First-principles data

r²SCAN run on Nd2Co2SiC (space group Immm) (remark: 4f moments left out) finished: largest atomic moment = 0.77 μB, magnetisation = 0.00 T, size of the spin polarisation at Fermi level = 0.00 %, lead of parallel spins over the best other order = -22 meV per magnetic atom
G₀W₀@r2SCAN run on rhombohedral C₂Nb₃ (space group R3̄m) finished: lifetime of electrons at 2 eV by G0W0 = 8.9 fs, inelastic mean free path of electrons at 2 eV by G0W0 = 4.7 nm, inelastic mean free path of electrons at 5 eV by G0W0 = 0.9 nm, lifetime of holes at 2 eV by G0W0 = 7.3 fs, inelastic mean free path of holes at 2 eV by G0W0 = 1.88 nm
r2SCAN+rVV10 run on tetragonal BeCdP₄Sn₂ (space group I4̄) finished: lattice thermal conductivity in its best direction at 300 K by the Boltzmann equation in r2SCAN = 19.31 W/(m K)
AMSET without the carriers' screening of phonons (r2SCAN's bands fitted to HSE06's, with spin-orbit coupling) run on monoclinic As₃O₁₂SbW₂ (space group Pm) finished: mobility of electrons at 900 K by AMSET = 2 cm²/(V s), peak power factor with electrons at 900 K by AMSET = 2.5 μW/(cm K²), Seebeck coefficient with 10¹⁹ electrons per cm³ at 900 K by AMSET = -423 μV/K, peak figure of merit with electrons at 900 K for an assumed lattice = 0.16, mobility of electrons at 900 K by AMSET along the second-best axis = 3 cm²/(V s), rate at which polar phonons scatter electrons in the pure crystal at 900 K = 573.5 per ps